Computed values

## wolframite-type indium tantalate, H$_{O}$ defect (next to 1 In and 2 Ta), 6.25% H-doped
EV93 results
calculated widest gap near the Fermi level: 3.567 eV
calculated gap between filled and empty levels: 0.000 eV

## Sb$_{2}$Se$_{2}$Te (R-3m, rhombohedral)
r2SCAN+D3(BJ) results
lattice constant a: 4.114 Å
lattice constant c: 29.49 Å
measured: a = 4.115 Å (tetradymite type)

## Cu$_{3}$VSe$_{2}$S$_{2}$ (Cmm2, orthorhombic)
AM05 results
formation energy: -0.53 eV/atom

## RaF2 (Fm-3m), (110) surface, 11.2 Å film
DFT (PBEsol) results
electron affinity: 0.90 eV

## BaSrSeTe (R3m), (11-20) surface, 7.0 Å film
hybrid DFT (HSE06) results
electron affinity: 2.30 eV

## RbSeO$_{4}$F (P-1, triclinic)
DFT (PBEsol) results
formation energy: -0.92 eV/atom

## CsHfTe$_{2}$ (R3m, rhombohedral)
DFT (PBEsol) results
density of states within about 0.4 eV of the Fermi level: 0.454 states/eV per atom

## LiBa$_{4}$Bi$_{3}$O$_{12}$ (Im-3m, cubic)
TASK results
mean electron effective mass: 0.41 m_e

## Ti$_{2}$CuAl$_{4}$ (R3m, rhombohedral), (11-20) surface plane, 5.6-Å-thick slab
hybrid DFT (HSE06) results
remark: doubtful: it includes the strain energy of another functional's geometry
surface energy: 1.34 J/m2

## BaMgAu$_{2}$ (R-3m, rhombohedral), (11-20) surface plane, 14.1-Å-thick slab
BEEF-vdW results
remark: doubtful: it includes the strain energy of another functional's geometry
surface energy: 0.60 J/m2

## MgHgS$_{2}$ (Cm, monoclinic), (0 1 0) surface plane, 8.2-Å-thick slab
PBEsol+D3 results
ionization energy: 6.14 eV

## BaSrZn$_{2}$Sn$_{2}$ (P-3m1, trigonal), (11-20) surface plane, 9.2-Å-thick slab
hybrid DFT (HSE06) results
remark: doubtful: the cells may differ in a second way, such as a distortion that only some of them made, so their differences needn't come from the stated change
calculated band gap: 0.28 eV

## TaNb2WP4 (Pmm2), neutral N interstitial, 32-atom cell, from the pure elements
r2SCAN+SOC results
remark: doubtful: it includes the strain energy of another functional's geometry
formation energy: 1.67 eV

## RhZn, film, in (110) orientation,, approx. thickness 10 Å, Ni instead of the outermost Rh
DFT (r2SCAN) results
work function: 4.49 eV

## FeGa3 (P42/mnm), Li substituting for Fe, 1 in 8
DFT (r2SCAN) results
remark: doubtful
lattice constant a: 6.236 Å
lattice constant c: 6.435 Å
mean distance from the doped site to its 9 nearest neighbours: 2.491 Å
change in volume per atom: 0.723 %

## UAsS (I4/mmm), neutral S vacancy, 30-atom cell
HSEsol results
remark: doubtful
net spin moment of the cell: 27.31 μB